{"compound": "β-silicon nitride", "system": "Re at the Si position, charge 0, spin 1/2, about Cs symmetry, nucleus: Si with 4 N at 1.69 to 1.74 Å, 3.03 Å from the atom with the most spin, mean of 2 alike", "method": "DD-PBE0 on HSE06 geometries", "remark": "the isotropic part lacks core polarization", "Fermi-contact hyperfine coupling a for silicon-29 [MHz]": 3.85, "silicon-29 dipolar hyperfine coupling constant (A∥ − A_iso)/2 [MHz]": -0.66}
{"compound": "non-crystalline InGaZnO4 with 6.9 surface OH per nm²", "system": "reaction O-Hf(NMe2)3* + H2O → O-Hf(NMe2)2(OH)* + HNMe2 (co-reactant's ligand exchange; following O-H* + Hf(NMe2)4 → O-Hf(NMe2)3* + HNMe2; the grafted Hf is bonded to one O and one OH of the surface), 1.16 nm² supercell", "method": "RPBE//r2SCAN+rVV10", "remark": "r2SCAN+rVV10 missed its lab check on barriers; a barrierless path may exist; a higher saddle may lie on the way; one patch of a glass that a learned potential made; other bonds change too; the saddle covers only a later part of the step", "forward barrier, highest climb from a minimum to a saddle point [eV]": 0.64}
{"compound": "gas-phase ligand exchange NiH(tmeda)Cl + BH3 → NiH2(tmeda) + BH2Cl", "system": "tmeda: tetramethylethylenediamine", "method": "ωB97M-V//ωB97X-D3(BJ)", "remark": "not checked against measurements; a ground state's spin is unsure", "reaction enthalpy ΔHr (298 K) [kJ/mol]": 49.2, "Gibbs free energy of reaction at 100 °C and 1 bar [kJ/mol]": 51.1, "Gibbs free energy of reaction at 200 °C and 1 bar [kJ/mol]": 51.4, "Gibbs free energy of reaction at 300 °C and 1 bar [kJ/mol]": 51.8, "Gibbs free energy of reaction at 400 °C and 1 bar [kJ/mol]": 52.2}
{"compound": "the gas-phase dissociative ionization e⁻ + Si(iBu)Cl3 → SiCl3 + iBu⁺ (rearranged) + 2 e⁻", "method": "CCSD(T)//ωB97X-D3(BJ)", "remark": "not checked against measurements", "Eth (thermochemical, 0 K) [eV]": 10.53}